Computed values

- perovskite CeScO3: r²SCAN+U rms atomic displacement of cerium per Cartesian direction at 298 K 0.076 angstrom, rms atomic displacement of scandium per Cartesian direction at 298 K 0.063 angstrom, rms atomic displacement of oxygen per Cartesian direction at 298 K 0.086 angstrom
- monoclinic Ca2ZnAsN (P2_1/m): r2SCAN rms atomic displacement of calcium per Cartesian direction at 298 K 0.091 angstrom, rms atomic displacement of zinc per Cartesian direction at 298 K 0.093 angstrom, rms atomic displacement of arsenic per Cartesian direction at 298 K 0.092 angstrom, rms atomic displacement of nitrogen per Cartesian direction at 298 K 0.089 angstrom
- monoclinic ThPo2Br2 (C2/m): r²SCAN+rVV10 rms atomic displacement of thorium per Cartesian direction at 298 K 0.123 angstrom, rms atomic displacement of polonium per Cartesian direction at 298 K 0.136 angstrom, rms atomic displacement of bromine per Cartesian direction at 298 K 0.151 angstrom
- monoclinic Lu15ScO24 (C2): r2SCAN rms atomic displacement of lutetium per Cartesian direction at 298 K 0.060 angstrom, rms atomic displacement of scandium per Cartesian direction at 298 K 0.063 angstrom, rms atomic displacement of oxygen per Cartesian direction at 298 K 0.072 angstrom
- WRh3 (P63/mmc): r2SCAN rms atomic displacement of tungsten per Cartesian direction at 298 K 0.052 angstrom, rms atomic displacement of rhodium per Cartesian direction at 298 K 0.054 angstrom
- tetragonal Zn3BeTe4 (I-42m): r²SCAN+rVV10 rms atomic displacement of zinc per Cartesian direction at 298 K 0.115 angstrom, rms atomic displacement of beryllium per Cartesian direction at 298 K 0.111 angstrom, rms atomic displacement of tellurium per Cartesian direction at 298 K 0.097 angstrom
- rhombohedral KNiAsO4 (R-3): r²SCAN+U rms atomic displacement of potassium per Cartesian direction at 298 K 0.120 angstrom, rms atomic displacement of nickel per Cartesian direction at 298 K 0.076 angstrom, rms atomic displacement of arsenic per Cartesian direction at 298 K 0.071 angstrom, rms atomic displacement of oxygen per Cartesian direction at 298 K 0.093 angstrom
- orthorhombic BaSrSn (Pnma): r2SCAN rms atomic displacement of barium per Cartesian direction at 298 K 0.161 angstrom, rms atomic displacement of strontium per Cartesian direction at 298 K 0.165 angstrom, rms atomic displacement of tin per Cartesian direction at 298 K 0.150 angstrom
- Mn3OF5 (C2/m): r²SCAN+U rms atomic displacement of manganese per Cartesian direction at 298 K 0.087 angstrom, rms atomic displacement of oxygen per Cartesian direction at 298 K 0.098 angstrom, rms atomic displacement of fluorine per Cartesian direction at 298 K 0.113 angstrom
- tetragonal Hg3BeS4 (I-42m): r2SCAN rms atomic displacement of mercury per Cartesian direction at 298 K 0.166 angstrom, rms atomic displacement of beryllium per Cartesian direction at 298 K 0.109 angstrom, rms atomic displacement of sulfur per Cartesian direction at 298 K 0.113 angstrom
- tetragonal AlVAsO6 (P4_2nm): r²SCAN+U rms atomic displacement of aluminum per Cartesian direction at 298 K 0.056 angstrom, rms atomic displacement of vanadium per Cartesian direction at 298 K 0.052 angstrom, rms atomic displacement of arsenic per Cartesian direction at 298 K 0.048 angstrom, rms atomic displacement of oxygen per Cartesian direction at 298 K 0.061 angstrom
- monoclinic BaAsS3 (P2_1/c): r²SCAN+rVV10 rms atomic displacement of barium per Cartesian direction at 298 K 0.126 angstrom, rms atomic displacement of arsenic per Cartesian direction at 298 K 0.112 angstrom, rms atomic displacement of sulfur per Cartesian direction at 298 K 0.132 angstrom
- triclinic Rb2Zn(H2P2O7)2·2H2O (P-1): r2SCAN rms atomic displacement of rubidium per Cartesian direction at 298 K 0.160 angstrom, rms atomic displacement of zinc per Cartesian direction at 298 K 0.116 angstrom, rms atomic displacement of hydrogen per Cartesian direction at 298 K 0.177 angstrom, rms atomic displacement of phosphorus per Cartesian direction at 298 K 0.113 angstrom, rms atomic displacement of oxygen per Cartesian direction at 298 K 0.143 angstrom
- orthorhombic Sr4(CN2)N2 (Pnma): r2SCAN rms atomic displacement of strontium per Cartesian direction at 298 K 0.101 angstrom, rms atomic displacement of carbon per Cartesian direction at 298 K 0.116 angstrom, rms atomic displacement of nitrogen per Cartesian direction at 298 K 0.129 angstrom
- monoclinic NiTi4S8 (C2/m): r2SCAN rms atomic displacement of nickel per Cartesian direction at 298 K 0.095 angstrom, rms atomic displacement of titanium per Cartesian direction at 298 K 0.087 angstrom, rms atomic displacement of sulfur per Cartesian direction at 298 K 0.079 angstrom
- cubic Cd4TeSe3 (P-43m): r²SCAN+rVV10 rms atomic displacement of cadmium per Cartesian direction at 298 K 0.150 angstrom, rms atomic displacement of tellurium per Cartesian direction at 298 K 0.130 angstrom, rms atomic displacement of selenium per Cartesian direction at 298 K 0.129 angstrom
- delafossite AgCrO2 (R-3m): r²SCAN+U rms atomic displacement of silver per Cartesian direction at 298 K 0.088 angstrom, rms atomic displacement of chromium per Cartesian direction at 298 K 0.061 angstrom, rms atomic displacement of oxygen per Cartesian direction at 298 K 0.071 angstrom
- alpha-MgPd3 (I4/mmm): r2SCAN rms atomic displacement of magnesium per Cartesian direction at 298 K 0.092 angstrom, rms atomic displacement of palladium per Cartesian direction at 298 K 0.082 angstrom
- Ba3Bi2Te2S4 (R-3m): r²SCAN+rVV10 rms atomic displacement of barium per Cartesian direction at 298 K 0.102 angstrom, rms atomic displacement of bismuth per Cartesian direction at 298 K 0.133 angstrom, rms atomic displacement of tellurium per Cartesian direction at 298 K 0.114 angstrom, rms atomic displacement of sulfur per Cartesian direction at 298 K 0.112 angstrom
- triclinic YBO3 (P-1): r2SCAN rms atomic displacement of yttrium per Cartesian direction at 298 K 0.067 angstrom, rms atomic displacement of boron per Cartesian direction at 298 K 0.072 angstrom, rms atomic displacement of oxygen per Cartesian direction at 298 K 0.087 angstrom
- O3-NaRhO2: r2SCAN rms atomic displacement of sodium per Cartesian direction at 298 K 0.090 angstrom, rms atomic displacement of rhodium per Cartesian direction at 298 K 0.053 angstrom, rms atomic displacement of oxygen per Cartesian direction at 298 K 0.069 angstrom
- MnZr2TaO8 (C2/m): r²SCAN+U rms atomic displacement of manganese per Cartesian direction at 298 K 0.068 angstrom, rms atomic displacement of zirconium per Cartesian direction at 298 K 0.070 angstrom, rms atomic displacement of tantalum per Cartesian direction at 298 K 0.062 angstrom, rms atomic displacement of oxygen per Cartesian direction at 298 K 0.080 angstrom
- monoclinic Sn3(P2O7)2 (P2_1/c): r2SCAN rms atomic displacement of tin per Cartesian direction at 298 K 0.107 angstrom, rms atomic displacement of phosphorus per Cartesian direction at 298 K 0.096 angstrom, rms atomic displacement of oxygen per Cartesian direction at 298 K 0.119 angstrom
- rhombohedral Mg2VSbO6 (R3): r2SCAN rms atomic displacement of magnesium per Cartesian direction at 298 K 0.071 angstrom, rms atomic displacement of vanadium per Cartesian direction at 298 K 0.057 angstrom, rms atomic displacement of antimony per Cartesian direction at 298 K 0.051 angstrom, rms atomic displacement of oxygen per Cartesian direction at 298 K 0.070 angstrom